DFT results

According to HSE06+D3(BJ), Si substituting for As in AsP3 (R3m) (1 in 16) (remark: doubtful: it includes the strain energy of another functional's geometry) has a substitution energy of -0.15 eV.